At the rVV10 level, C5H8Se3 (space group C2/c) (remark: doubtful) shows a hole mass (harmonic mean over directions) of 1.573 m_e. According to rVV10, C18H14N2S4 (space group P2_1/c, No. 14) (+1% biaxial strain in the (100) plane, other dimensions held) (remark: doubtful) has a hole mass (harmonic mean over directions) of 4.670 m_e. At the DFT-r2SCAN level, KNaBeGeBr6 (space group R3) (on the lattice of KNaBeGeCl6) (remark: doubtful) shows a hole mass (harmonic mean over directions) of 2.199 m_e. According to rVV10, InBiS3 (space group R3m, No. 160) has a hole mass (harmonic mean over directions) of 0.647 m_e, a shear modulus (Hill average) of 13.10 GPa, a Young's modulus (Hill average) of 35.36 GPa, an elastic constant C11 of 78.02 GPa and an elastic constant C12 of 49.74 GPa. At the LDA+SOC level, La2GeBr2 (space group P-3m1) (remark: doubtful: the gap is so narrow that the bands may be inverted) shows a hole mass (harmonic mean over directions) of 0.799 m_e. At the DFT-HSE06 level, ZrO2 (zirconium dioxide) (space group P4_2/nmc, No. 137) (+2.25% shear strain between [100] and [001]) (remark: doubtful) shows a hole mass (harmonic mean over directions) of 1.499 m_e. According to DFT-r2SCAN, ordered K0.5Li0.5Sn2Cl5 (space group I422, No. 97) (remark: doubtful) has a hole mass (harmonic mean over directions) of 1.247 m_e. According to GFN1-xTB (tight binding), brookite titanium dioxide (space group Pbca, No. 61) (+2.25% shear strain between [010] and [001]) has a hole mass (harmonic mean over directions) of 3.183 m_e, an energy relative to the unstrained cell of 0.918 meV/atom and a shear stress of 1.377 GPa. When unstrained TiO2 (anatase, I41/amd) is measured, the hole mass is 0.8 m_e (298 K). At the rVV10 level, C10H8N2S (space group P-1, No. 2) (at 1.5 GPa) (remark: doubtful) shows a hole mass (harmonic mean over directions) of 2.929 m_e. At the DFT-PBEsol level, RbKCdO2 (space group I4mm) (+3% biaxial strain in the (001) plane, other dimensions held) shows a hole mass (harmonic mean over directions) of 2.220 m_e, a median energy of the optical transitions of 5.433 eV, an energy relative to the unstrained cell of 5.729 meV/atom and a mean in-plane stress, positive in tension of 1.382 GPa. According to rev-vdW-DF2, CaS2C2O6F6 (space group R-3, No. 148) (-1.2% biaxial strain in the (0001) plane) (remark: doubtful) has a hole mass (harmonic mean over directions) of 4.903 m_e. According to r²SCAN+rVV10, H4MnAs3NS6 (space group R3, No. 146) (+1.5% biaxial strain in the (0001) plane) has a hole mass (harmonic mean over directions) of 1.958 m_e, a largest spin moment on one atom of 4.434 μB, an energy relative to the unstrained cell of 1.884 meV/atom and a mean in-plane stress, positive in tension of 1.101 GPa. At the SCAN+rVV10 level, ordered Ga0.5Al0.5S (space group P-6m2, No. 187) shows a hole mass (harmonic mean over directions) of 0.551 m_e. At the HSE06+D3 level, NbSeBr2 (space group C2) (remark: doubtful) shows a hole mass (harmonic mean over directions) of 0.947 m_e. According to r²SCAN+D3(BJ), C2HgN2S2 (space group C2/m, No. 12) has a hole mass (harmonic mean over directions) of 1.050 m_e. At the WC level, AlLuB2O6 (space group R-3, No. 148) (remark: doubtful) shows a hole mass (harmonic mean over directions) of 2.194 m_e. At the rVV10 level, C7H5Br2NO2 (space group P-1, No. 2) (+1.5% uniaxial strain along [001]) shows a hole mass (harmonic mean over directions) of 3.002 m_e, an energy relative to the unstrained cell of 0.029 meV/atom and a uniaxial stress, positive in tension of 0.042 GPa. At the r²SCAN+D3(BJ) level, CClN (space group Imm2, No. 44) shows a hole mass (harmonic mean over directions) of 1.560 m_e. At the DFT-PBEsol level, SrKSb (space group P4/nmm, No. 129) (remark: doubtful) shows a hole mass (harmonic mean over directions) of 1.300 m_e. According to rVV10, C28H30O2S2 (space group P-1, No. 2) has a hole mass (harmonic mean over directions) of 2.227 m_e. At the AM05 level, Na2SiMoN4 (space group I-4) (+3% biaxial strain in the (001) plane) (remark: doubtful) shows a hole mass (harmonic mean over directions) of 1.695 m_e. According to DFT-PBEsol, ordered Cs0.5K1.5S (space group Fmmm, No. 69) (remark: doubtful) has a hole mass (harmonic mean over directions) of 3.056 m_e. According to r²SCAN+rVV10, C5H9I4Hg2NO2 (space group P1, No. 1) (remark: doubtful) has a hole mass (harmonic mean over directions) of 1.943 m_e. According to DFT-r2SCAN, Cd6S2Se3Te (space group Pm) (-0.8% uniaxial strain along [001]) has a hole mass (harmonic mean over directions) of 0.304 m_e, an energy relative to the unstrained cell of 0.425 meV/atom and a uniaxial stress, positive in tension of -0.467 GPa. According to SCAN+rVV10, CaF2 (space group Fm-3m) has a hole mass (harmonic mean over directions) of 1.961 m_e. According to rSCAN, CsAu (cesium auride) (space group Pm-3m, No. 221) (at 2 GPa) has a hole mass (harmonic mean over directions) of 0.140 m_e. According to DFT-PBEsol, CaGeS2O8 (space group R-3m, No. 166) has a hole mass (harmonic mean over directions) of 1.335 m_e. According to DFT-r2SCAN, Ag2ZnSnS4 (silver zinc tin sulfide) (space group P-42c, No. 112) has a hole mass (harmonic mean over directions) of 0.354 m_e. At the TM level, Mg2SrO3 (space group Immm, No. 71) shows a hole mass (harmonic mean over directions) of 0.883 m_e. According to HSE06+D3(BJ), C10H12O8 (space group P-1) (at 6 GPa) (remark: doubtful) has a hole mass (harmonic mean over directions) of 3.248 m_e. According to DFT-PBEsol, AlGaIn5N7 (space group R3m, No. 160) (-0.5% uniaxial strain along [0001]) (remark: doubtful) has a hole mass (harmonic mean over directions) of 0.645 m_e. According to DFT-PBEsol, Ga2AlPSe3 (space group Cm) (on the lattice of Ga2AlAsSe3) has a hole mass (harmonic mean over directions) of 0.825 m_e.